[TASK] InAl2P3 in Cc: calculated excess of the least direct gap over the band gap in TASK = 0.20 eV
[TASK] Ag2HgSnTe4 in I-42m: calculated excess of the least direct gap over the band gap in TASK = 0.00 eV
[TASK] Ca2CeO4 in Pbam: calculated excess of the least direct gap over the band gap in TASK = 0.04 eV
[TASK] tetragonal tungsten bronze NaBa2Nb5O15 in P4bm, tetragonal: calculated excess of the least direct gap over the band gap in TASK = 0.03 eV
[TASK] zinc-blende ZnTe: calculated excess of the least direct gap over the band gap in TASK = 0.00 eV
[TASK] wurtzite-kesterite Cu2ZnSiS4: calculated excess of the least direct gap over the band gap in TASK = 0.08 eV
[TASK] Ga2AlN3 in Cmc21: calculated excess of the least direct gap over the band gap in TASK = 0.00 eV
[TASK] tetragonal BeZnSi2As4 in I-4, tetragonal: calculated excess of the least direct gap over the band gap in TASK = 0.05 eV